First-principles data

When La7B (space group R-3m, no. 166) is calculated with DFT (r2SCAN), the formation energy is 0.04 eV/atom.